gaseous LaMe2⁺, cation of: dimethyllanthanum by ωB97M-V//ωB97X-D3(BJ) => ground state multiplicity M 1
V_O defect in the vicinity of the polar-face 4H-SiC/nitrided SiO2 interface, 1.5 Å into the amorphous SiO2 from interface 2, the C face, (000-1), of 4H-SiC against nitrided SiO2, at a site bonded to 2 Si by r²SCAN (remark: one site in one model; the same calculation in HSE06 missed its lab check) => U_eff (q = +1) -0.07 eV
gas-phase reaction CH2ICHO → CH2CO + HI by optB88-vdW//ωB97M-V (remark: the same calculation in ωB97M-V missed its lab check on main-group barriers) => activation enthalpy at 298 K (one step) 158.3 kJ mol⁻¹
monoclinic HfO2(001) after amination, with 3.8 bridging NH2 and 3.8 bridging OH per nm², etch step *Hf + *NH2 + HF(g) + H2O(g) → *Hf-F + H2O(g) + NH3(g) (HF turning NH2 into NH3, with H2O as the proton's relay), 1.06 nm² cell by r2SCAN+rVV10 (remark: not checked against measurements; a better way to the gas may need less; the surface is metastable, as it has a lower form) => total desorption energy of both gaseous products 1.87 eV